r2SCAN meta-GGA gives Mn$_{5}$Sn$_{7}$ in I4mm a heat of formation of 0.04 eV per atom.
r²SCAN+rVV10 predicts that Be$_{3}$SnTe$_{4}$ in Pm has a heat of formation of -0.31 eV per atom.
vdW-DF-cx gives NbSe2 in P63/mmc a heat of formation of -0.88 eV per atom.
DFT (PBEsol) gives Li$_{3}$PtGe$_{3}$ in P$\bar{4}$m2 a heat of formation of -0.43 eV per atom.
r²SCAN+rVV10 predicts that SrBi$_{2}$Se$_{4}$ in R$\bar{3}$m has a heat of formation of -0.96 eV per atom.
HSE06 hybrid DFT gives Pb5Cu2Se6 in P4mm a heat of formation of -0.48 eV per atom.
r²SCAN+rVV10 gives Ru$_{2}$TaIn in Fm$\bar{3}$m a heat of formation of -0.44 eV per atom.
r2SCAN meta-GGA predicts that Zr$_{2}$Si$_{3}$ in Pmmn has a heat of formation of -0.78 eV per atom.